Computed values

triclinic CaGe2O5, +3% [010] uniaxial strain by PET-OMAD-S+D3(BJ) (machine-learned potential) => energy relative to the unstrained cell 5.457 meV/atom, uniaxial stress, positive in tension 5.420 GPa
HfSnO4 [P-4m2], on the lattice of HfTiO4 by PBE => calculated band gap 2.30 eV
ilmenite SnCdO3 [R-3], +4.5% biaxial strain in (11-20), no Poisson relaxation by PBEsol => mean in-plane stress, positive in tension 10.98 GPa
Sn3ScSi4 [Pm-3m], in the ScSn3As4 lattice by MACE-MPA-0 (machine-learned potential) => bulk modulus 49 GPa
PbCdTe2 [R-3m] by PET-OMAD-S (machine-learned potential) => volume 30.0 Å³/atom
Sc6NiTe2 [P-62m], -2.4% uniaxial strain along [11-20] by PET-OMat-S (machine-learned potential) => energy relative to the unstrained cell 3.440 meV/atom, uniaxial stress, positive in tension -2.079 GPa
Mn2Fe2Co10NiPd [I4/mmm], +1% biaxial strain in the (001) plane by PBEsol => density of states within about 0.4 eV of the Fermi level 1.360 states/eV per atom, spin polarisation near the Fermi level -5.95 %, largest spin moment on one atom 2.702 μB, energy relative to the unstrained cell 1.711 meV/atom, mean in-plane stress, positive in tension 2.713 GPa
wurtzite Si0.5Ge0.5 by r2SCAN => shear modulus (Hill average) 63.52 GPa, Young's modulus (Hill average) 153.0 GPa, energy relative to the Pmma structure 22.02 meV/atom, Poisson's ratio (Hill average) 0.204, Vickers hardness (empirical estimate) 9.592 GPa